1. CdAl4As4Te [R3m]: AM05 volume per atom 24.9 Å³/atom
2. SrAl [I4/mmm], same cell size and shape as BaAl: r2SCAN mean nearest-neighbour distance 3.174 Å, mean first-shell distance at the Sr site 3.736 Å